FeB₂ (iron diboride) (P6₃/mmc) | r2SCAN | bulk modulus B 263 GPa
V6FeCo (Pm-3) | r2SCAN | bulk modulus B 205 GPa
barium terbium silver telluride BaTbAgTe₃ (Cmcm) | r2SCAN+rVV10 | bulk modulus B 41 GPa
stannite-type Cu₂HgGeS₄ | r2SCAN | bulk modulus B 77 GPa
calcium palladium copper antimonide Ca₂PdCuSb₂ (P6̄m2) | r2SCAN | bulk modulus B 59 GPa
Ti-Co-Ir compound TiCoIr₂ (P4/mmm) | r2SCAN | bulk modulus B 255 GPa
Sc-Mg-In compound Sc₅MgIn₆ (Immm) | r2SCAN | bulk modulus B 69 GPa
strontium lanthanum chromium oxide SrLaCrO₄ (I4mm) | r2SCAN+U | bulk modulus B 156 GPa
lanthanum iridium germanide LaIrGe (I4₁md) | r2SCAN | bulk modulus B 115 GPa
zirconium titanium zinc carbide ZrTi₂ZnC (P4/mmm) | r2SCAN | bulk modulus B 149 GPa
calcium nickel ruthenium phosphide CaNiRuP₂ (I4̄m2) | r2SCAN | bulk modulus B 111 GPa
Y-Pd-Cu compound Y₄PdCu₃ (Pmm2) | r2SCAN | bulk modulus B 75 GPa